With r2SCAN+U, we obtain for Ba$_4$NpZr$_3$O$_{12}$ (space group Im-3m, no. 229) a Zr NQCC (absolute value) of 23.2 MHz and a highest ν$_{NQR}$(Zr) of 6.95 MHz.
With r²SCAN, we obtain for Pd$_6$Cu$_2$Zn (space group Fmmm, no. 69) an electric field gradient V$_{zz}$ at Cu of -1.10 ×10²¹ V/m², an asymmetry parameter η of the Cu EFG tensor of 0.09, a Cu NQCC (absolute value) of 5.85 MHz, a highest ν$_{NQR}$(Cu) of 2.93 MHz, an electric field gradient V$_{zz}$ at Zn of -1.12 ×10²¹ V/m² and an asymmetry parameter η of the Zn EFG tensor of 0.08.
With r2SCAN+U, we obtain for KVHSe2O7 (space group P21/m) a ⟨μ$_{spin}$(V)⟩ including induced moments of 1 μ_B.
With r²SCAN, we obtain for Nb$_4$FeSi (space group I422, no. 97) an average Bader volume per Nb atom of 16.4 Å3, an average Bader volume per Fe atom of 14.6 Å3 and an average Bader volume per Si atom of 17.0 Å3.
With r²SCAN, we obtain for NdSm$_2$Tb$_5$ (space group Pbam, no. 55) a Fermi-level DOS projected onto Nd 5d orbitals (per eV per Nd atom) of 1.18, a Fermi-level DOS projected onto Sm 5d orbitals (per eV per Sm atom) of 1.15 and a Fermi-level DOS projected onto Tb 5d orbitals (per eV per Tb atom) of 1.18.
With r²SCAN, we obtain for Ca$_2$As$_3$ (space group P2/c, no. 13) a second-order elastic constant C$_{46}$ of 2.1 GPa.
With r²SCAN, we obtain for Sc$_2$PtCuGa$_4$ (space group Amm2, no. 38) a volume of 16.3 Å3/atom.
With r²SCAN, we obtain for AgAlSeS (space group Cc, no. 9) a density of states effective mass for electrons of 0.21 m_e, an effective DOS N$_c$ (T = 300 K) of 2.3e+18 cm^-3, an energy distance from the lowest conduction band to the next of 0.81 eV, a hole mass of 1.5 m_e, a density-of-states mass m$_d$* for holes of 2.4 m_e and a VB effective density of states at room temperature of 9.2e+19 cm^-3.
Calculations on CsKHfS$_3$ (space group C2/c, no. 15) with r2SCAN+rVV10 yield a density of states effective mass for electrons of 2.8 m_e, an effective DOS N$_c$ (T = 300 K) of 1.2e+20 cm^-3, an energy distance from the lowest conduction band to the next of 0.44 eV, a hole mass of 1.6 m_e, a density-of-states mass m$_d$* for holes of 3.3 m_e and a VB effective density of states at room temperature of 1.5e+20 cm^-3.
With r²SCAN, we obtain for L21 Pd$_2$MnIn an absorption cross section per particle volume (C$_{abs}$/V) for a small sphere immersed in water, 400 to 700 nm of 29 μm²/μm³ and an absorption cross section per particle volume (C$_{abs}$/V) for a small sphere immersed in water, 700 to 1350 nm of 5.4 μm²/μm³.
Calculations on CrRuP (space group Pnma) with r²SCAN yield an electron effective mass of 1.50 m_e.
With r²SCAN, we obtain for Ca$_5$LaAu$_6$ (space group Cmmm, no. 65) an ε$_2$^inter(0.5 eV) of 76, an ε$_2$^inter(0.75 eV) of 25, an ε$_2$^inter(1 eV) of 12, an ε$_2$^inter(1.25 eV) of 7.4, an ε$_2$^inter(1.5 eV) of 6.2 and an ε$_2$^inter(2 eV) of 4.7.